Computed values

Crystal; Space group; Theory; Average distance from Ti to its 14 nearest neighbors [angstrom]; Average distance from Ta to its 14 nearest neighbors [angstrom]
Ta3TiMo5 intermetallic; No. 8; r2SCAN; 2.965; 2.968